{"compound": "rock-salt NaCl", "space_group": "Fm-3m", "method": "PBE+D3", "formation enthalpy [eV atom⁻¹]": -2.0, "experiment": "formation enthalpy = -411.3 kJ/mol (cubic, 298 K)"}